crystal; symmetry; theory; result; experiment
magnesium titanium nitride (Mg2Ti3N5); P-1, #2; DFT (r2SCAN); average volume per atom 9.7 Å³/atom; -
neodymium palladium oxide (NdPd2O4); I41/a, #88; DFT (PBE); average volume per atom 12.9 Å³/atom; -
N2S3O; Cc, #9; r²SCAN+D4; average volume per atom 18.4 Å³/atom; -
Sb; Cmce, #64; r²SCAN+rVV10; magnetic moment per atom 0.00 μB/atom; -
lithium strontium antimonide (Li4Sr3Sb4); Immm, #71; DFT (PBE); "density 4.47 g/cc; ΔE vs. competing phases -12 meV/atom; E_coh 2.89 eV per atom; density of states at the Fermi level 0.17 per eV per atom"; density 4.52 g/cm³ (single crystal, measured density)
iron nickel aluminum silicide (Fe3Ni3Al2Si12); Imm2, #44; DFT (r2SCAN); average volume per atom 12.8 Å³/atom; -
rubidium copper sulfide (RbCu4S3); P4/mmm, #123; DFT (r2SCAN); formation enthalpy -0.52 eV per atom; -
EuSe3; P-421m; r²SCAN+rVV10; "density 6.58 g/cc; E_coh 3.76 eV per atom; density of states at the Fermi level 0.22 per eV per atom"; -
cesium silver aluminum carbide (Cs2AgAlC6); Imm2, #44; DFT (r2SCAN); formation enthalpy 0.32 eV per atom; -
MgFeO2(OH)2; P1, #1; r²SCAN+rVV10; "density 3.78 g/cc; E_coh 4.57 eV per atom"; -
manganese oxide (Mn7O12); Im-3, #204; r²SCAN+U; formation enthalpy -1.89 eV per atom; -
Ni3GeP2; Cmc21, #36; DFT (r2SCAN); average volume per atom 12.7 Å³/atom; -